Simulation summary

| compound | space group | experimental value | functional | result |
|---|---|---|---|---|
| Ir2OSc6 | #14 | - | r²SCAN | density 6.65 g/cm³; decomposition energy ΔEd (compound minus competing phases) 35 meV per atom; cohesive energy per atom 5.88 eV atom⁻¹; density of states at the Fermi level 0.72 per eV per atom |
| NbSe3Tl | #14 | - | r2SCAN+rVV10 | density 6.93 g/cm³; decomposition energy ΔEd (compound minus competing phases) 16 meV per atom; cohesive energy per atom 4.21 eV atom⁻¹ |
| MoO3-II | P21/m | MoO3 (orthorhombic, Pnma): cohesive energy = 2136 kJ/mol (atomization energy at 0 K); MoO3 (rhombic, Pnma): density = 4.7 g/cm³ | r2SCAN+rVV10 | density 4.84 g/cm³; decomposition energy ΔEd (compound minus competing phases) 24 meV per atom; cohesive energy per atom 5.71 eV atom⁻¹ |
| LiMoO2 | #141 | - | r2SCAN+U | density 5.65 g/cm³; decomposition energy ΔEd (compound minus competing phases) -37 meV per atom |
| BiIn2Se4 | #74 | - | r2SCAN+rVV10 | density 6.14 g/cm³; decomposition energy ΔEd (compound minus competing phases) 87 meV per atom; cohesive energy per atom 3.17 eV atom⁻¹; density of states at the Fermi level 0.24 per eV per atom |
| Zr3N2 | R-3m | - | GGA-PBEsol | density 7.06 g/cm³; decomposition energy ΔEd (compound minus competing phases) 42 meV per atom; density of states at the Fermi level 0.60 per eV per atom |
| B6O12Te | #148 | - | r²SCAN | density 2.38 g/cm³; decomposition energy ΔEd (compound minus competing phases) 58 meV per atom; cohesive energy per atom 6.01 eV atom⁻¹ |
| zinc-blende SZn | - | density = 4.1 g/cm³ (β (cubic), theoretical density), cohesive energy = 609 kJ/mol (zinc blende) | r2SCAN+rVV10 | density 4.18 g/cm³; cohesive energy per atom 3.35 eV atom⁻¹ |